At the rev-vdW-DF2 level, the band of the bend of CH bonded to two C and Ru (mixed with the C-C stretch of CH bonded to two C and Ru; the 3rd highest in wavenumber of 6 such; 2 modes per cell) at the reacting site after the step O-H* + RuCpEt(CO)2 → O-Ru(C5H5)(CO)2* + C2H6 on hydroxylated α-cristobalite SiO2(101) (single silanols, 4.9 OH/nm²) (cell area 1.6 nm²) (remark: not checked against measurements; the product may have lower forms) shows an infrared band strength per cell for out-of-plane polarisation of 0.5 km/mol.